Sn₆NiCoRe₄ (space group Immm, orthorhombic) | PBEsol (remark: doubtful: the cell and its end members may not have kept one structure) | ΔH_mix relative to Re₂CoSn₃ (Cmmm) and Re₂NiSn₃ (Cmmm) -5.713 meV atom⁻¹